compound & system & theory & remark & result \\
\hline
HF/GeO₂(110) (rutile, 1.9 molecules nm⁻² adsorbed on the clean surface) & lateral cell area of 1.07 nm² & r²SCAN+rVV10 & sensitive to the slab's thickness & pre-modification mean Bader charge of surface Ge that becomes bonded to 1 added F 2.53 e; mean QTAIM (Bader) atomic charge of surface Ge in the modified surface, 1 added F attached 2.62 e; mean Ge–O back-bond length before modification, for back bonds that stay intact, surface Ge bonded to 1 of the added F 1.852 angstrom; average length of the unbroken Ge–O back bonds after surface modification, for surface Ge atoms with 1 added F attached 1.910 angstrom \\
AlN(0001) surface precovered with 3/4 ML OH and 1/4 ML H₂O atop Al, with 4.0 HF per nm² then adsorbed & lateral cell area of 1.00 nm² & r²SCAN+rVV10 & a rebuilt layer, which a real surface needn't reach; the polar slab has an unscreened field; the starting surface has a lower form & pre-modification mean Bader charge of surface N that becomes bonded to 1 added H -2.49 e; mean QTAIM (Bader) atomic charge of surface N in the modified surface, 1 added H attached -2.08 e; mean N–Al back-bond length before modification, for back bonds that stay intact, surface N bonded to 1 of the added H 1.885 angstrom; average length of the unbroken N–Al back bonds after surface modification, for surface N atoms with 1 added H attached 1.884 angstrom \\
GaN(0001), with OH on three in four of the top Ga atoms and H2O on the rest, after adsorbing 1.0 HF per nm² & 1.05 nm² cell & r²SCAN+rVV10 & a rebuilt layer, which a real surface needn't reach; the polar slab has an unscreened field; the starting surface has a lower form & pre-modification mean Bader charge of surface N that becomes bonded to 1 added H -1.66 e; mean QTAIM (Bader) atomic charge of surface N in the modified surface, 1 added H attached -1.49 e; mean N–Ga back-bond length before modification, for back bonds that stay intact, surface N bonded to 1 of the added H 1.937 angstrom; average length of the unbroken N–Ga back bonds after surface modification, for surface N atoms with 1 added H attached 1.943 angstrom \\
initially unpassivated ZrN(100) with iodine adsorbed to an areal density of 7.2 atoms/nm² & lateral cell area of 0.84 nm² & r²SCAN+rVV10 & - & pre-modification mean Bader charge of surface Zr that becomes bonded to 1 added I 1.99 e; mean QTAIM (Bader) atomic charge of surface Zr in the modified surface, 1 added I attached 2.15 e; mean Zr–N back-bond length before modification, for back bonds that stay intact, surface Zr bonded to 1 of the added I 2.268 angstrom; average length of the unbroken Zr–N back bonds after surface modification, for surface Zr atoms with 1 added I attached 2.293 angstrom \\
initially bare Si(111), with adatoms and rest atoms (2×2), after adsorbing 7.8 HF per nm² & 1.53 nm² cell & r²SCAN+rVV10 & a rebuilt layer, which a real surface needn't reach & pre-modification mean Bader charge of surface Si that becomes bonded to 1 added H 0.01 e; mean QTAIM (Bader) atomic charge of surface Si in the modified surface, 1 added H attached 0.70 e; mean Si–Si back-bond length before modification, for back bonds that stay intact, surface Si bonded to 1 of the added H 2.376 angstrom; final mean length of surviving Si–Si back bonds at surface Si coordinated by 1 added H 2.342 angstrom \\
restructured amorphous Si₃N₄ surface bearing NH₂ and NH following uptake of 3.4 HF per nm² & lateral cell area of 1.16 nm² & r²SCAN+rVV10 & a rebuilt layer, which a real surface needn't reach; one patch of a glass that a learned potential made; the starting surface has a lower form & mean Bader charge on the unmodified surface, lifted N bonded to 1 added H -1.98 e; mean Bader charge of lifted surface N bonded to 1 H from the added atoms, after modification -1.58 e \\
initially bare tetragonal SrTiO3(001), SrO-ended, after replacing 5.0 O per nm² by 2 Br each & 1.21 nm² cell & r²SCAN+rVV10 & a rebuilt layer, which a real surface needn't reach & pre-modification mean Bader charge of surface Sr that becomes bonded to 4 added Br 1.61 e; mean QTAIM (Bader) atomic charge of surface Sr in the modified surface, 4 added Br attached 1.58 e; mean Sr–O back-bond length before modification, for back bonds that stay intact, surface Sr bonded to 4 of the added Br 2.649 angstrom; average length of the unbroken Sr–O back bonds after surface modification, for surface Sr atoms with 4 added Br attached 2.621 angstrom \\
reconstructed C54 TiSi₂(001) slab with 0.6 S per nm² adsorbed & lateral cell area of 1.57 nm² & r²SCAN+rVV10 & a rebuilt layer, which a real surface needn't reach & pre-modification mean Bader charge of surface Ti that becomes bonded to 1 added S 1.26 e; mean QTAIM (Bader) atomic charge of surface Ti in the modified surface, 1 added S attached 1.31 e; mean Ti–Si back-bond length before modification, for back bonds that stay intact, surface Ti bonded to 1 of the added S 2.604 angstrom; average length of the unbroken Ti–Si back bonds after surface modification, for surface Ti atoms with 1 added S attached 2.609 angstrom \\